First-principles data

At the ωB97M-V with measured sublimation enthalpies level, the reaction RuCl4(g) + 2 H2(g) → Ru(s) + 4 HCl(g) (remark: this method missed its lab check) shows a ΔrH(298 K) of -3.01 eV.
At the ωB97M(2) with measured sublimation enthalpies level, the formation of solid rhodium from Rh(CH₂CHCH₂)₃(g) and 9 NH₃(g) with release of 9 HCN(g) and 33/2 H₂(g) (remark: the same calculation in ωB97M-V missed its lab check) shows a ΔrH(298 K) of 14.71 eV.
According to ωB97M(2) with measured sublimation enthalpies and rev-vdW-DF2's formation energy of the solid, the reaction Co(EtCp)2(g) + 2 SiH2I2(g) → CoSi2(s) + 2 cyclo[C(CHCH3)CHCHCHCH](g) + H2(g) + 4 HI(g) (remark: the same calculation in ωB97M-V missed its lab check) has a ΔrH(298 K) of 4.18 eV.
According to CCSD(T) with measured sublimation enthalpies and rev-vdW-DF2's formation energy of the solid, the reaction 3 Rh(CH2CHCH2)(CO)2(g) + 4/3 Si3H8(g) → Rh3Si4(s) + 3 CH3CHCH2(g) + 6 CO(g) + 23/6 H2(g) has a ΔrH(298 K) of -6.52 eV.
According to CCSD(T) with measured sublimation enthalpies, the reaction Mo(PhMe)2(g) + 7 chd(g) → Mo(s) + 28/3 C6H6(g) + 8 H2(g) (chd: 1,3-cyclohexadiene) has a ΔrH(298 K) of -2.06 eV.
At the ωB97M-V with measured sublimation enthalpies and rev-vdW-DF2's formation energy of the solid level, the reaction 12 Al(CH3)2Cl(g) + ScBr3(g) → Al3Sc(s) + 6 Al(CH3)Cl2(g) + 3 AlBr(g) + 18 CH3(g) (remark: this method missed its lab check) shows a ΔrH(298 K) of 36.08 eV.
At the ωB97M-V with measured sublimation enthalpies and rev-vdW-DF2's formation energy of the solid level, the reaction Ni(CH2CHCH2)2(g) + 2 SiH4(g) → NiSi2(s) + 3 C2H2(g) + 6 H2(g) (remark: this method missed its lab check) shows a ΔrH(298 K) of 3.42 eV.
At the ωB97M-V with measured sublimation enthalpies level, the reaction Ir(MeCp)(chd)(g) → Ir(s) + chd(g) + 17/18 cyclo[C(CH2)CHCHCHCH](g) + 1/3 CH4(g) (chd: 1,3-cyclohexadiene) (remark: this method missed its lab check) shows a ΔrH(298 K) of 0.72 eV.